Crystal & Symmetry & Theory & Result \\
\hline
Al$_{2}$GeO$_{5}$ & P-1 & r²SCAN & average volume per atom 9 Å³ per atom \\
Cd3SnSF6 & P1 & r²SCAN & average volume per atom 16 Å³ per atom \\
Ag$_{2}$MnTeO$_{6}$ & R3 & r2SCAN+U+rVV10 & D$_{calc}$ 6.53 g/cm³ \\
SmYO$_{2}$Br$_{2}$ & Pmma & r²SCAN & D$_{calc}$ 5.56 g/cm³; decomposition energy (negative if stable) 1 meV per atom \\